Computed values

Cl6HgMnRb2 (100) surface (Fm-3m, no. 225), 14.4-Å-thick slab; HSE06 (remark: not the ground state); γ_surf: 0.17 J m-2
B19′ NiTi; rMS-RPBEl; average DOS within approximately ±0.2 eV of the Fermi level: 0.563 states/eV per atom; mean Fermi velocity ⟨vF⟩: 2.526 10⁵ m/s